According to PBEsol, RbIrSbO6 (P312) has a DOS near EF (about ±0.2 eV) of 0.653 states/eV per atom, a near-EF spin polarization of 35.95 % and a largest local spin magnetic moment μ_spin of 0.760 Bohr magnetons.
According to LDA, RuIrNi3Al5 (P4mm) has a DOS near EF (about ±0.2 eV) of 0.437 states/eV per atom.
According to PBEsol, C1 N1 Nb1 W1 (Pm) ((001)-plane biaxial strain: -1.5%) has a DOS near EF (about ±0.2 eV) of 0.288 states/eV per atom.
According to PBEsol, Au2 Hg1 Sc3 (P4/mmm) has a DOS near EF (about ±0.2 eV) of 0.787 states/eV per atom.
According to PBEsol, Co1 Fe3 Hf4 (Pmmm) has a DOS near EF (about ±0.2 eV) of 0.616 states/eV per atom, a near-EF spin polarization of 41.30 %, a largest local spin magnetic moment μ_spin of 0.580 Bohr magnetons, a spin-orbit-induced magnetic anisotropy energy (positive for an easy axis) of 0.001 meV/atom, a volumetric magnetocrystalline anisotropy Kmc (positive for easy axis, negative for easy plane) of 0.012 MJ/m³ and an orbital magnetic moment of the most magnetic element of 0.040 Bohr magnetons.
According to PBEsol, Co2 Hf3 Si4 (C2/m) has a DOS near EF (about ±0.2 eV) of 0.575 states/eV per atom.
At the r2SCAN level, Ga1 Mg1 Zn2 (Pmma) ([001] axis strained uniaxially by -2%) shows a DOS near EF (about ±0.2 eV) of 0.288 states/eV per atom, an elastic strain energy of 1.640 meV/atom and a uniaxial normal stress (compression negative) of -1.367 GPa.
At the LDA level, Mo1 Pt2 (Immm) (+2% biaxial strain in (010), no Poisson relaxation) shows a DOS near EF (about ±0.2 eV) of 0.647 states/eV per atom and an average electron speed at the Fermi level of 5.017 10⁵ m/s.
According to r2SCAN, FeMn3Ni3 (R3m) (+0.8% uniaxial strain along [0001]) has a DOS near EF (about ±0.2 eV) of 1.478 states/eV per atom, an elastic strain energy of 0.955 meV/atom and a uniaxial normal stress (compression negative) of 3.529 GPa.
According to r2SCAN, PtAs (P63/mmc) has a DOS near EF (about ±0.2 eV) of 0.477 states/eV per atom, an average electron speed at the Fermi level of 6.639 10⁵ m/s, a VRH shear modulus G of 22.87 GPa, a Young's modulus (Voigt–Reuss–Hill average) of 65.42 GPa, an elastic tensor component C11 of 191.4 GPa and an elastic tensor component C12 of 131.5 GPa.
According to BEEF-vdW, Fe4CoAl5 (P4/mmm) has a DOS near EF (about ±0.2 eV) of 0.970 states/eV per atom, a near-EF spin polarization of -71.09 % and a largest local spin magnetic moment μ_spin of 0.744 Bohr magnetons.
According to LDA, Au2 Cu1 Zn1 (P4/mmm) has a DOS near EF (about ±0.2 eV) of 0.276 states/eV per atom.